Within BEEF-vdW on rescaled rev-vdW-DF2 geometries, In-substituted θ-CuAl2(001) (Al-terminated, one Al → In, site depth 2.3 Å) (remark: the same calculation in rev-vdW-DF2 missed its lab check on pure metals) is found to have an energy change on replacing one aluminum atom with indium drawn from gaseous InH3 less 3/2 H2, the removed atom going to solid aluminum of -1.21 eV and an E_seg (vs. equivalent site 4.7 Å deep, negative when this site is preferred) of 0.06 eV.

Within r²SCAN+rVV10, the reaction Ru(EtCp)2 → C14H17Ru* + H* (by C-H scission, and then H2O leaves to the gas; Ru(EtCp)2 = bis(ethylcyclopentadienyl)ruthenium) at a full inhibitor layer of (dimethylamino)trimethylsilane (bound by SiMe3(NMe2) + H* → SiC3H9* + C2H7N; 2.8 per nm²) on OH-covered Cu2O(100) (5.6 bridging OH per nm²), a model for native Cu oxide (A = 1.43 nm² per cell) (remark: not checked against measurements; a higher saddle may lie on the way; a surface atom is drawn up, over an unknown barrier; an unconfirmed saddle) is found to have an energy of the transition state with respect to the separated reactants of 2.17 eV, an activation energy from the adsorbed state of 2.85 eV and a ΔE_TS = E_TS(with inhibitor) − E_TS(without inhibitor), best site on each surface of 1.66 eV.

Within rev-vdW-DF2, SiH2OC(CH3)(CHC(CH3)(O)) on Ni(111) (remark: this method missed its lab check; some starts fell apart, so it may be short-lived) is found to have an energy of formation from CH4(g), H2O(g), SiH4(g) and H2(g) of 2.52 eV.

Within ωB97M-V/SMD//B3LYP-D4, the attack of aqueous H3PO4 on SiH(SiH3)2–H (molecular model of Si) with Si–H bond rupture (3 additional explicit water molecules, 1 M etchant, direct pathway without adduct formation) (remark: this method missed its lab check) is found to have a gas-phase ΔE_el part of the activation Gibbs energy at 25 °C of 76.5 kJ mol⁻¹, an implicit solvation term in ΔG‡ (25 °C) of -11.3 kJ mol⁻¹, a contribution of the zero-point energy change to the free energy of activation at 25 °C of -4.8 kJ mol⁻¹, a thermal enthalpy contribution to the Gibbs free energy of activation at 25 °C of -0.9 kJ mol⁻¹ and a ΔG‡ − ΔH‡ at 25 °C (entropic term, −TΔS‡) of 53.4 kJ mol⁻¹.

BaAs3 (C2/m) (r2SCAN structure, axes c < b < a) was studied in PBEsol + Boltzmann transport with a constant mean free path (remark: not checked against measurements; without dispersion, so weakly bound layers or chains may lie too far apart; it has a gap, or nearly one, in some functional, so may be no metal), where its transverse Lorentz-force magnetoresistance Δρ/ρ (mean over three axes, B × MFP = 100 T nm) equals 2.9 %, its transverse Lorentz-force magnetoresistance Δρ/ρ (mean over three axes, B × MFP = 1000 T nm) equals 110 %, its orbital Δρ/ρ (B ∥ I, three-axis average, Bℓ = 100 T nm) equals 1.1 % and its orbital Δρ/ρ (B ∥ I, three-axis average, Bℓ = 1000 T nm) equals 12 %.

the gas-phase protolysis RhCp(CO)2 + HCOOH → Rh(HCOO)(CO)2 + CpH was studied in ωB97X-D3(BJ), where its ΔS of reaction at 1 bar and 298 K equals -7.0 J/(mol K) and its ΔZPE_rxn equals -2.3 kJ mol⁻¹.

Cl on O's site in amorphous In-Ga oxide (In:Ga = 1:2) (at an O site originally bonded to Ga at 1.94 Å, Ga at 1.97 Å, In at 2.19 Å, Fermi level at the conduction band minimum, against ½Cl2 and ½O2) was studied in HSE (remark: a learned potential made the glass; not checked against measurements; one site in one model), where its defect formation energy E^f[X^q] for q = +1 equals 1.33 eV.

Germanium on the aluminum site (Ge_Al) in scandium trialuminide (Pm-3m, cubic) (rich limits from the elemental reference phases or the onset of spontaneous vacancy formation, neglecting secondary compound phases) was studied in optB86b-vdW on r²SCAN geometries (remark: not checked against measurements), where its E_sol(Ge), Al-rich, μ_Ge = E_bulk(Ge) equals 0.22 eV and its E_sol(Ge), Sc-rich, μ_Ge = E_bulk(Ge) equals -0.42 eV.

Within optB88-vdW//rev-vdW-DF2, loss of hydrogen to the surface, cyclo[C(CH2CH3)(SiH2)CHCHCHCH]* → cyclo[C(CH2CH3)(SiH)CHCHCHCH]* + H*, on Ru/Si-terminated CsCl-type RuSi(110) (remark: not checked against measurements) is found to have a Δ_rE for separately adsorbed species of 0.20 eV.

Within r²SCAN, a suspended (100)-oriented film, 0.5 nm in thickness, of tantalum phosphide (I4_1md, tetragonal) (conduction along [010] at 300 K, 3 atomic planes thick) (remark: not checked against measurements; magnetic here, unlike the bulk, perhaps spuriously) is found to have a ballistic-limit G/W (chemical potential shift Δμ = -0.2 eV) of 3.39 G₀/nm, a ballistic-limit G/W (chemical potential shift Δμ = -0.1 eV) of 3.30 G₀/nm, a ballistic-limit G/W (chemical potential shift Δμ = +0.1 eV) of 2.24 G₀/nm and a ballistic-limit G/W (chemical potential shift Δμ = +0.2 eV) of 2.92 G₀/nm.

the Si(CH3)(OC(CH3)(CHC(CH3)(O)))/Ir(111) adsorption system was studied in RPBE//rev-vdW-DF2 (remark: the same calculation in rev-vdW-DF2 missed its lab check), where its energy of formation from CH4(g), SiH4(g), H2O(g) and H2(g) equals 5.05 eV.

SiH4* + Br* → SiH3* + HBr* on Mo(111) was studied in RPBE//rev-vdW-DF2 (remark: not checked against measurements), where its Δ_rE for separately adsorbed species equals 0.68 eV.

Within HSE, V_O–2F complex near the interface of a-HfO2 on a-InGa3Zn2O8 (in the amorphous HfO2, 0.1 Å away from interface 2) (remark: one site in one model; this method missed its lab check) is found to have an a_iso (17O, atom with the most spin, q = +1) of -53.4 MHz.

Within PBE0-D3(BJ)//ωB97X-D3(BJ), the gas-phase dissociative electron attachment e⁻ + MoO2(acac)2 → MoO2(acac) + acac⁻ (acac: acetylacetonato) (remark: not checked against measurements) is found to have a minimum energy thermochemically required for the reaction at 0 K of 0.37 eV.

the gas-phase dissociative electron attachment e⁻ + Ta(OEt) → Ta⁻ + OEt was studied in CCSD(T)//ωB97X-D3(BJ) (remark: not checked against measurements; spin-contaminated; an atom's spin-orbit lowering may be too small; a structure keeps a stray imaginary mode), where its minimum energy thermochemically required for the reaction at 0 K equals 4.47 eV.

Within r²SCAN+rVV10, Hf(NMe2)4 adsorbed on bare InP(110) (0.68 intact molecules per nm²) is found to have a Bader charge on the adsorbate (net, positive for electron loss) of 0.13 e and a vacuum-level change caused by the adsorbate of -0.98 eV.